DFT results

* KPdRhF6 [Imma]: r2SCAN meta-GGA average Bader volume of K 24.5 Å3, average Bader volume of Pd 15.1 Å3, average Bader volume of Rh 12.2 Å3, average Bader volume of F 15.0 Å3
* orthorhombic LiU3O8 [Amm2]: r2SCAN+U average Bader volume of Li 3.0 Å3, average Bader volume of U 15.4 Å3, average Bader volume of O 15.3 Å3
* monoclinic Pd8Au2Te [C2/m]: r2SCAN meta-GGA average Bader volume of Pd 15.3 Å3, average Bader volume of Au 17.4 Å3, average Bader volume of Te 18.0 Å3
* tetragonal HgInGaSe4 [I-4]: r2SCAN+rVV10 average Bader volume of Hg 26.1 Å3, average Bader volume of In 20.8 Å3, average Bader volume of Ga 14.6 Å3, average Bader volume of Se 31.4 Å3
* cubic K6SrBr8 [Fm-3m]: r2SCAN+rVV10 average Bader volume of K 22.1 Å3, average Bader volume of Sr 19.3 Å3, average Bader volume of Br 46.6 Å3
* D023 HfAl3 [I4/mmm]: r2SCAN meta-GGA average Bader volume of Hf 17.0 Å3, average Bader volume of Al 16.8 Å3
* Pd2TiIn [P4/mmm]: r2SCAN meta-GGA average Bader volume of Pd 19.6 Å3, average Bader volume of Ti 9.8 Å3, average Bader volume of In 17.9 Å3
* tetragonal Y2HfRh2 [P4/mbm]: r2SCAN meta-GGA average Bader volume of Y 15.9 Å3, average Bader volume of Hf 21.6 Å3, average Bader volume of Rh 27.3 Å3
* orthorhombic TaMnCoIr [Pmmm]: r2SCAN meta-GGA average Bader volume of Ta 13.2 Å3, average Bader volume of Mn 10.8 Å3, average Bader volume of Co 13.6 Å3, average Bader volume of Ir 20.3 Å3
* Sc5S7 [C2/m]: r2SCAN meta-GGA average Bader volume of Sc 10.3 Å3, average Bader volume of S 25.7 Å3
* orthorhombic MoCr3B4 [Imm2]: r2SCAN meta-GGA average Bader volume of Mo 12.2 Å3, average Bader volume of Cr 8.9 Å3, average Bader volume of B 8.1 Å3
* Li3AuO3 [P42/mnm]: r2SCAN meta-GGA average Bader volume of Li 3.0 Å3, average Bader volume of Au 19.2 Å3, average Bader volume of O 15.2 Å3